r²SCAN+D3(BJ) gives bromosilane (Cmc2_1) (remark: doubtful) a reciprocal of the direction-averaged inverse hole effective mass of 1.414 m₀. r²SCAN predicts that aluminum sulfide (Cm) (remark: doubtful) has a reciprocal of the direction-averaged inverse hole effective mass of 1.173 m₀. r²SCAN+D3(BJ)-ATM+SOC predicts that Xe (P63/mmc) has a reciprocal of the direction-averaged inverse hole effective mass of 1.452 m₀. PBEsol gives Cu6SnMoS8 (F-43m) a reciprocal of the direction-averaged inverse hole effective mass of 0.370 m₀. rVV10 gives C16H4F6P2Se2 (P-1) (P = 1.5 GPa) a reciprocal of the direction-averaged inverse hole effective mass of 1.927 m₀. PBEsol gives vacancy-ordered double perovskite cesium hexachlorostannate (remark: doubtful) a reciprocal of the direction-averaged inverse hole effective mass of 1.661 m₀. r²SCAN+D3(BJ)-ATM predicts that Na3VTe4 (I-43m) has a reciprocal of the direction-averaged inverse hole effective mass of 0.323 m₀. HLE16 predicts that HgB2GeO6 (R-3) (remark: doubtful) has a reciprocal of the direction-averaged inverse hole effective mass of 2.247 m₀. r²SCAN gives SrPbV2O8 (P-3) (remark: doubtful) a reciprocal of the direction-averaged inverse hole effective mass of 3.002 m₀. optB88-vdW predicts that C26H12Se8 (P-1) (constrained to the C26H12S8 lattice) has a reciprocal of the direction-averaged inverse hole effective mass of 0.812 m₀. rVV10 gives C6H12Te2 (P-1) (constrained to the C6H12Se2 lattice) (remark: doubtful) a reciprocal of the direction-averaged inverse hole effective mass of 3.379 m₀. GFN1-xTB (tight binding) gives pseudobrookite-type magnesium dititanate (biaxially strained by -0.8% in the (010) plane) a reciprocal of the direction-averaged inverse hole effective mass of 0.760 m₀, an E_strained − E_unstrained of 0.925 meV/atom and a mean biaxial stress (tension positive) of -1.873 GPa.